{"formula": "gas-phase protolysis Ti(N(CH3)2)2Cl2 + HCOOH → Ti(N(CH3)2)(HCOO)Cl2 + HN(CH3)2", "xc": "r2SCAN-D4//ωB97X-D3(BJ)", "remark": "the same calculation in ωB97M-V missed its lab check on transition metals' reaction enthalpies", "reaction enthalpy at 298 K [kJ/mol]": -41.3}
{"formula": "H_i defect in amorphous In-La oxide, cation ratio In:La = 5:1", "case": "charge -1, as a hydroxyl whose O is bonded to In at 2.12 Å, In at 2.32 Å, La at 2.74 Å, with the next O 2.03 Å from H", "xc": "DFT (r2SCAN)", "remark": "a learned potential made the glass; this method's wavenumbers just missed their lab check", "harmonic O-H stretch wavenumber [cm-1]": 3530, "O-H bond length [Å]": 0.975, "Bader charge of H [e]": 0.58}
{"formula": "bilayer of H-WSTe (S-W-Te from the bottom) in AbA CbC stacking", "case": "sites lettered from the bottom, anions in capitals", "xc": "HSE06-D3(BJ) on r2SCAN+rVV10 geometries", "remark": "not checked against measurements; sensitive to the layer spacing, which this method didn't relax", "energy relative to AbA BaB stacking [meV per unit cell]": 41.45}
{"formula": "4H-SiC", "sg": "P63mc", "case": "interstitial Fe, 4H polytype, charge +2, atom: Fe with 6 Si at 2.11 to 2.62 Å and 6 C at 2.13 to 2.18 Å, part of the defect", "xc": "r2SCAN ΔSCF", "remark": "such values missed their lab check, which had only other elements", "core-level Fe 2p binding-energy shift (relative to interstitial Fe at charge -2) [eV]": 4.92, "initial-state part of the Fe 2p shift (relative to interstitial Fe at charge -2) [eV]": 4.33, "final-state (screening) part of the Fe 2p shift (relative to interstitial Fe at charge -2) [eV]": 0.59}
{"formula": "(2×1)-reconstructed silicon (100) surface with one bromine atom bonded to each dimer atom", "case": "one impact of a neutral 25 eV Xe atom, incident along the normal, aimed at a point 0.1 Å from the highest Si atom, on a line that passes 0.77 Å from Br 2.1 Å above the top and 0.10 Å from Si at the top, slab at 0 K, depths below the host's highest atom, negative above it", "xc": "r2SCAN molecular dynamics", "remark": "one trajectory, not a mean", "gain in potential energy (at 66.7 fs) [eV]": 3.80, "gain in potential energy (at 94.6 fs) [eV]": 6.18, "gain in potential energy (at 219.3 fs) [eV]": 14.86, "gain in potential energy (at 345.3 fs) [eV]": 13.96, "gain in potential energy (at 513.3 fs) [eV]": 11.73, "gain in potential energy (at 633.3 fs) [eV]": 9.84}
{"formula": "w-aluminum nitride", "case": "C_N–Zr_Al, charge -1, spin 1/2, about Cs symmetry, nucleus: N with 3 Al at 1.84 to 1.88 Å and 1 Zr at 2.09 Å, 2.09 Å from the atom with the most spin, mean of 2 alike", "xc": "DD-PBE0 on HSE06 geometries", "remark": "rough, as it's sensitive to the k-mesh", "isotropic ¹⁴N hyperfine coupling a [MHz]": 1.62, "axial ¹⁴N hyperfine coupling b (A∥ = a + 2b) [MHz]": 1.30}
{"formula": "zinc-blende CdTe", "sg": "F-43m", "case": "vacancy of Te next to a vacancy of Te, charge 0, atom: Cd with 3 Te at 2.77 Å, 3.4 Å from the defect", "xc": "PBEsol ΔSCF on r2SCAN geometries", "remark": "such values missed their lab check, which had only other elements", "core-level Cd 3d binding-energy shift (relative to the perfect crystal) [eV]": 0.39}
{"formula": "surface reaction SiH₂I₂* → SiHI₂* + H* on CsCl-type RuSi (110), Ru/Si-terminated, carrying 7.2 Cl per nm² beforehand", "case": "0.97 nm² cell", "xc": "rev-vdW-DF2", "remark": "this method missed its lab check on clean surfaces' barriers; the surface itself rearranges; the layer rearranges into a higher form than its reference, and a lower one may exist; any barrier to entering the layer is left out", "energy of the transition state relative to the gas-phase reactant [eV]": 0.13}
{"formula": "clean GaN(101̄0) surface", "case": "ordered monolayer of the alcohol C18H38O (R-OH → RO* + H*, R = octadecyl, H* on a surface anion)", "xc": "BEEF-vdW on rev-vdW-DF2 geometries", "remark": "this kind of calculation missed its lab check", "packing density with the lowest energy per molecule (out of 2.43, 3.04 and 4.06) [molecules/nm²]": 4.06}
{"formula": "breaking of the Si-C bond by H2O attack on SiF₃-CH₃ (a molecular model of low-k organosilicate) in aqueous media", "case": "6 further explicit waters, in pure water, associative path", "xc": "PBE0-D3(BJ)/SMD//B3LYP-D4", "remark": "this method missed its lab check", "Gibbs energy of the reactant complex relative to the separated reactants (25 °C) [kJ/mol]": 27.1, "Gibbs energy of the first transition state relative to the separated reactants (Si-O forms, 25 °C) [kJ/mol]": 38.0, "Gibbs energy of the first intermediate relative to the separated reactants (adduct, 25 °C) [kJ/mol]": 31.8, "Gibbs energy of the second intermediate relative to the separated reactants (adduct, 25 °C) [kJ/mol]": 21.4, "Gibbs energy of the third transition state relative to the separated reactants (Si-C breaks and H transfer, 25 °C) [kJ/mol]": 137.8, "Gibbs energy of the product complex relative to the separated reactants (25 °C) [kJ/mol]": -63.1}
{"formula": "the reaction Ru(C6H6)(chd)* → Ru(C6H6)* + chd* on Ru(10-15) precovered with 5.9 NH per nm²", "case": "1.69 nm² cell, chd: 1,3-cyclohexadiene", "xc": "optB88-vdW//rev-vdW-DF2", "remark": "the same calculation in rev-vdW-DF2 missed its lab check on clean surfaces' barriers; the barrier may be far too high, as the path may not begin at the reactant's lowest pose; the layer rearranges into a higher form than its reference, and a lower one may exist; the search may have missed a lower arrangement of the layer; DFT didn't follow the whole path", "energy of the transition state relative to the gas-phase reactant [eV]": -1.01}
{"formula": "a single V adatom on bare β-Mo2N(001)", "xc": "rev-vdW-DF2", "distance to the nearest Mo atom (at its lowest site) [Å]": 2.45, "height above the clean surface's outermost atom (at its lowest site) [Å]": 0.99, "Bader charge (at its lowest site) [e]": 0.34, "magnitude of its Hirshfeld spin moment (at its lowest site) [μB]": 0.00}
{"formula": "interstitial Rh in amorphous In₂O₃", "case": "mean over cells' lowest sites", "xc": "DFT (r2SCAN)", "remark": "not checked against measurements; a learned potential made the glass; charge or spin leaves the guest in some cells; a charge between them is left out, as it didn't stay on the guest; inside a band", "transition level above valence band (+3/-1) [eV]": 1.42}
{"formula": "c-boron nitride", "case": "Be_B–Hᵢ, charge -1, spin 1/2, about C3v symmetry, nucleus: H with 1 Be at 1.49 Å and 3 B at 1.62 Å, part of the defect and with the most spin", "xc": "r2SCAN on HSE06 geometries", "remark": "this charge is never the stable one", "isotropic ¹H hyperfine coupling a [MHz]": 1280, "axial ¹H hyperfine coupling b (A∥ = a + 2b) [MHz]": 1.37, "net spin on the atom (in its Voronoi cell) [electrons]": 0.469}
{"formula": "orthorhombic Ni₂Si (dinickel silicide)", "sg": "Pnma", "case": "Ar at a vacancy trap on the Ni sublattice, the lowest of the inequivalent Ni sites, Ar next to 10 Ni and 6 Si, including the vacancy's formation, Ar taken from Ar gas, removed Ni referred to the pure element", "xc": "RPBE on rescaled r2SCAN geometries", "remark": "not checked against measurements", "solution energy (without zero-point energy) [eV]": 8.82, "solution energy (with zero-point energy from r2SCAN) [eV]": 8.86}
{"formula": "NiSi", "sg": "Pnma", "case": "interstitial I, I takes a site of Si and pushes that atom out, under 1 bar each of HI and H2, if no compound forms", "xc": "RPBE on rescaled r2SCAN geometries", "remark": "not checked against measurements; the lowest interstitial has a host atom off its site, which may take a high barrier to reach; the small cell strains the interstitial, raising its energy", "log10 of the solubility in I atoms per host atom (100 °C)": -94.8, "log10 of the solubility in I atoms per host atom (400 °C)": -54.9, "log10 of the solubility in I atoms per host atom (800 °C)": -36.3}